Computed values

* CuAu-I ordered InGaAs2 (P-4m2), S on As's site next to interstitial H, In and Ga in alternate (001) planes (the real alloy is mostly random), charge 0, Cs symmetry, local vibrational mode: the 3rd highest of 5, a bend or wag of H across its bond to Ga: HSE06 at r²SCAN's lattice harmonic frequency calculated in the 64-atom host supercell with one k-point 698 1/cm
* CH3 adsorbed on Si-terminated CoSi2(111) precovered with 2.7 Me-amd per nm², 1.49 nm² cell, Me-amd: N,N'-dimethylacetamidinate: rev-vdW-DF2 (remark: this method missed its lab check on clean surfaces; the layer has a lower arrangement that the search missed; the clean surface's cell may differ in width) weakening of adsorption relative to the clean surface (positive if weaker) -0.15 eV
* rock salt magnesium oxide, Os at the Mg position (Os_Mg), net spin 2 μB at charge +2 and 1 μB at charge +1: HISS (remark: such values missed their lab check) ΔE_rel at q = +2, initial geometry q = +1 1.24 eV, Huang–Rhys factor in charge state +2, starting from the geometry of charge state +1 15, accepting-mode phonon energy ħΩ for charge state +2, along the +2/+1 configuration coordinate 81 meV, ΔE_rel at q = +1, initial geometry q = +2 1.26 eV, Huang–Rhys factor in charge state +1, starting from the geometry of charge state +2 15, accepting-mode phonon energy ħΩ for charge state +1, along the +2/+1 configuration coordinate 79 meV
* clean Cu(110), ordered monolayer of the thiol C12H26S (R-SH → RS* + ½ H2, R = dodecyl), 3.72 molecules per nm², 1 per cell: BEEF-vdW on rev-vdW-DF2 geometries (remark: this kind of calculation missed its lab check; without the metal adatoms that real thiolates bind; such changes were mostly too negative; a thicker slab binds a little more weakly) work function change upon coating -0.64 eV
* zinc blende gallium antimonide (F4̄3m), Hf at the Ga position (Hf_Ga), charge +1: GGA-PBEsol Hf-Sb bond length (4 nearest Sb atoms) 2.77 Å
* the aqueous oxidation of the Si-Si bond of SiH2(SiH3)-SiH3 (a cluster model of silicon) by H2O2 with HCl, 3 further explicit waters, etchant at 1 mol/L, its parts already together, one-step oxidation: ωB97M-V/C-PCM//B3LYP-D4 (remark: this method missed its lab check) log10 of the Eyring rate constant per bond (s⁻¹) at 25 °C and 1 M preassociated etchant -11.6
* beta-silicon carbide, Mn at the Si position (Mn_Si), net spin 3 μB at charge 0 and 4 μB at charge -1: DD-r²SCAN mass-weighted lattice relaxation ΔQ between the 0 and -1 charge states 0.72 amu^½ Å, largest atomic displacement between the 0 and -1 charge states 0.08 Å
* monoclinic ZrO2 (P21/c), Mg on Zr's site next to a vacancy of O, charge +1, spin 1/2, on the O site with 3 Zr at a mean 2.09 Å, about C1 symmetry, nucleus: Zr with 7 O at 2.09 to 2.34 Å, 3.9 Å from the atom with the most spin: r²SCAN on HSE06 geometries (remark: this charge is never the stable one; the isotropic part is numerically unsure by about 3 MHz; the isotropic part lacks core polarization; in a test radical the isotropic part was over 25% off the all-electron value) ⁹¹Zr Fermi contact term A_iso 1.53 MHz
* perovskite BaTiO3 with 4 Pb for Ba in 8 formula units, one quasi-random cell, stress-free, space group P42mc, pseudocubic axes a ≤ b ≤ c, single domain at 0 K and fixed strain: GGA-PBEsol (remark: the same calculation in r2SCAN+rVV10 missed its lab check; the cell is polar, so this may be a frozen ferroelectric's response) differential permittivity along b averaged over fields from −1 to +1 MV/cm 156, induced dipole moment per unit volume along b in a 1 MV/cm field 13.69 μC/cm², stored energy density at 1 MV/cm along the b axis 6.27 J/cm³
* SiO₂(101) (α-cristobalite, 4.9 single silanols/nm²), band of the antisymmetric Hf-O stretch of OH bonded to Hf (one mode per cell) at the reacting site before the step Hf-O-H* + Zr(NMe2)4 → Hf-O-Zr(NMe2)3* + HNMe2 (earlier: HfCl4 binds at O-H and loses Cl as HCl, then H2O replaces the grafted group's Cl with OH, releasing HCl (three times)), 1.6 nm² cell: rev-vdW-DF2 mean length of the bonds involved in the stretch 2.038 Å
* h-boron nitride (P6₃/mmc), B-vacancy pair (B_N–V_N), at the measured lattice, charge 0, spin 1/2, about Cs symmetry, nucleus: N with 3 B at 1.44 to 1.45 Å, 3.59 Å from the atom with the most spin, mean of 2 alike: HSE ¹⁴N principal hyperfine coupling constant (smallest in magnitude) 1.74 MHz, ¹⁴N HFC principal value Aii (second largest in magnitude) 1.76 MHz, largest-magnitude principal value of the ¹⁴N hyperfine tensor 4.09 MHz, core-polarization correction to the ¹⁴N Fermi-contact hyperfine coupling -0.65 MHz
* single Ti adatom on monolayer WS₂: GGA-PBEsol (remark: the same calculation in r2SCAN+rVV10 missed its lab check on barriers; a closer site of lower spin may have been missed; the adatom is metastable, as it's lower once it enters or rearranges the surface; it may sink or react before it hops) lowest hopping diffusion barrier 0.736 eV
* amorphous ternary oxide containing indium and gallium in a mole ratio of 1 to 2, In atom (bonded to 6 O; 2.61 Å from the defect) at interstitial H (charge +1; as a hydroxyl; nearest metals Ga at 2.3 Å, In at 2.6 Å, In at 2.6 Å, Ga at 2.7 Å and Ga at 2.7 Å): HSE06 on r²SCAN geometries (remark: such values missed their lab check, which had only other elements; a learned potential made the glass; the sign means little, as η is near 1) QCC C_Q for In-115 218 MHz
* vapor-phase protolysis MoO₂F₂ + HN(CH₃)₂ -> MoO₂(N(CH₃)₂)F + HF: r²SCAN-D4//ωB97X-D3(BJ) (remark: the same calculation in ωB97M-V missed its lab check on activation energies; the saddle lies below the separated products) enthalpy barrier at 298 K with respect to the free reactants on the singlet potential energy surface 15.0 kJ mol⁻¹
* the gas-phase ligand exchange WH2Br3 + AlH3 → WH3Br2 + AlH2Br: ωB97M-V//ωB97X-D3(BJ) κ_Eckart (highest TS, 100 °C) 1, κ_Eckart (highest TS, 200 °C) 1, κ_Eckart (highest TS, 300 °C) 1, κ_Eckart (highest TS, 400 °C) 1
* rutile GeO2 (P42/mnm) with Nb on 6.25% of the Ge sites (2.2×10²¹ cm⁻³), periodic array of neutral dopants, at the undoped r2SCAN lattice, no spin-orbit coupling: HSE06 on r²SCAN geometries (remark: not checked against measurements) calculated majority-channel Nb d gap-level centroid, E − E_VBM 2.59 eV, calculated Ed,min − EV for the majority-spin Nb d level in the gap 2.57 eV, calculated top of the majority-spin Nb d level in the gap above the valence band edge 2.60 eV, filling fraction of the majority-spin Nb d state in the bandgap 100 %, localisation on the Nb atom of the majority-spin in-gap Nb d band 80 %
* thermal ALD of HfSi on Si-terminated HfSi(210) (axes b < c < a) from Hf(N(CH3)2)3Cp, then SiH3CH3, doses: 10 Pa for 2 s then 100 Pa for 10 s, with 5 s purges: a mean-field microkinetic model on rev-vdW-DF2 (worse than guessing on published processes) (remark: this model missed its lab check; the model has no sink for the precursor's carbon, so any that stays limits growth; no growth of HfSi, with solid SiC favoured; that may be false, as this functional puts deposition too far uphill) net Hf growth per cycle at 100 °C 0.00 atoms/nm², net Si growth per cycle at 100 °C 0.00 atoms/nm², net Hf growth per cycle at 200 °C 0.00 atoms/nm², net Si growth per cycle at 200 °C 0.00 atoms/nm², net Hf growth per cycle at 300 °C 0.00 atoms/nm², net Si growth per cycle at 300 °C 0.00 atoms/nm²
* H-covered Si(100)-p(2×1) with all dimers doubly occupied (one H per dimer Si), surface Si atom (bonded to 3 Si, and to V of the adsorbate; 0.1 Å below the adsorbate-free surface's top heavy atom) beside the adsorbed product of the step Si-H* + VOCl3 → Si-VOCl2* + HCl, coverage 0.85 per nm²: r²SCAN ΔSCF on r²SCAN+rVV10 geometries (remark: its lab check passed, but had no case like this; the product may have lower forms) EB(Si 2p3/2) (adsorbate-free surface E_vac = 0, calibrated to one experimental line) 103.88 eV, silicon 2p3/2 core-electron binding energy shift (ΔCEBE) from the same level in the substrate 0.04 eV, initial-state component of the Si 2p3/2 binding energy shift with respect to the substrate line 0.03 eV, final-state (screening) contribution to the Si 2p3/2 binding energy shift from the substrate line 0.01 eV
* cubic silver (Ag) (Fm3̄m), in tension along [100], other stresses relaxed: r²SCAN (remark: past the first instability in r2SCAN) d_min(Ag–Ag) at peak stress (neighbor pairs of the unstrained lattice) 2.71 Å, length of the longest original Ag–Ag bond at the stress maximum 3.37 Å
* GeSe (amorphous), one N2 molecule, at one cell's lowest site, centred 2.8 Å from the nearest atom of the undisturbed glass, closest contact N to Se 2.94 Å, at rest: r²SCAN+rVV10 (remark: a learned potential made the glass) highest harmonic frequency of the guest (host atoms fixed) 2430 1/cm, 2nd highest harmonic frequency of the guest (host atoms fixed) 210 1/cm, ω_harm of the guest (3rd highest mode, fixed host) 200 1/cm, harmonic vibrational frequency of the guest's 4th highest mode with the glass atoms frozen 140 1/cm, harmonic vibrational frequency of the guest's 5th highest mode with the glass atoms frozen 120 1/cm, harmonic vibrational frequency of the guest's 6th highest mode with the glass atoms frozen 80 1/cm
* reaction Rh(EtCp)(cod)* → Rh(cyclo[C(CHCH3)CHCHCHCH])(cod)* + H* on Rh(211) precovered with 1.1 (EtCp) per nm², 1.78 nm² cell, cod: 1,5-cyclooctadiene: r²SCAN+rVV10//rev-vdW-DF2 (remark: the same calculation in rev-vdW-DF2 missed its lab check on clean surfaces' barriers; an adsorbate's ring lies on the surface, and has nearly left its metal; the slab's lower magnetic state isn't used) activation energy from the adsorbed reactant 0.47 eV
* a-Ga₂O₃, O atom (bonded to 3 Ga; 3.39 Å from the defect) at interstitial H (charge -1; as a hydroxyl; nearest metals Ga at 2.4 Å, Ga at 2.6 Å, Ga at 2.8 Å, Ga at 2.8 Å and Ga at 2.9 Å): r²SCAN (remark: not checked against measurements; a learned potential made the glass; metals trap two of the electrons; without the cell's charged background, about 0.2 eV higher per unit of positive charge; with the core hole its sign may differ) initial-state contribution to the O 1s binding energy shift from the average over O atoms in the defect-free film 0.02 eV, initial-state contribution to the O 1s binding energy shift, referenced to the same atom with no defect present -0.01 eV
* bare Ge(100), with buckled dimers (p(2×2)), Al atom (in CH3Al; bonded to C, and to 3 Ge of the surface) of the adsorbed product of the step AlMe2* → AlMe* + Me* (earlier: AlMe3 monomer dissociates at its bond to Me), coverage 0.78 per nm²: HSE06 ΔSCF on r²SCAN+rVV10 geometries (remark: its lab check passed, but had no case like this; its calibration, in a metal, may not carry over; the product may have lower forms) EB(Al 2p3/2) (adsorbate-free surface E_vac = 0, calibrated to one experimental line) 77.83 eV
* amorphous ternary oxide containing indium and gallium in a mole ratio of 1 to 5, metal atom (of those within 4 Å) whose 1s level changes most at an O vacancy (charge +2): LAK on r²SCAN geometries (remark: such values missed their lab check, which had only other elements; a learned potential made the glass; some sites aren't minima in HSE06; most sites include a lasting rearrangement of the glass) mean abs(C_Q) of ¹¹⁵In over 6 sites where the atom is In 254 MHz, minimum magnitude of the ¹¹⁵In quadrupolar coupling constant C_Q over 6 In sites 164 MHz, largest ¹¹⁵In NMR quadrupolar coupling magnitude C_Q among 6 sites where the atom in question is indium 366 MHz, 1σ spread in the magnitude of C_Q(¹¹⁵In) across 6 In sites 86 MHz